When barium monogermanide [Cmcm, no. 63] is calculated with r2SCAN+rVV10, the magnetic moment per atom is 0.00 μB/atom.
We ran HSE on CuMgHgInS4 [I-4, no. 82] and found that its magnetic moment per atom is 0.00 μB/atom.